DFT results

| crystal | space group | case | functional | remark | result |
|---|---|---|---|---|---|
| solid Hf(C5Me5)(BH4)2Cl | - | molecular crystal, space group P21/c, 4 formula units per primitive cell, hypothetical packing copied from the Zr analogue | PBE0-D4//rev-vdW-DF2 | the same calculation in rev-vdW-DF2 missed its lab check on differences between like compounds | vibrationless sublimation energy Δ_subE at 0 K 91.3 kJ/mol; heat of sublimation at 298 K (approximated as static energy − 2RT) 86.3 kJ/mol; D4 dispersion contribution to the static sublimation energy 92.9 kJ/mol |
| an extra Na atom in amorphous TaC | - | relaxed from the largest voids, mean over sites | PBEsol on r2SCAN geometries | not checked against measurements; a learned potential made the glass; the glass settled further at some sites | solution energy referenced to bulk Na 0.52 eV |
| RuAl(110) at a terrace Br density of 1.0 per nm² | - | etch step *AlBr + *Br → AlBr2(g) (the Al is an adatom, and takes Br from the terrace), 1.00 nm² cell | r2SCAN+rVV10 | not checked against measurements; a higher saddle may lie on the way; r2SCAN+rVV10's magnetism here may be an artefact; the open-shell product is less sure | maximum energy climb along the path through desorption, from any state to a later one 4.24 eV |
| bulk Rh | Fm-3m | etch reaction Rh(s) + 2 HCOOH(g) → Rh(HCOO)2(g) + H2(g) | RPBE//r2SCAN+rVV10 | only r2SCAN+rVV10 has a lab check's verdict | ΔE_rxn per atom removed (overall reaction) 2.78 eV |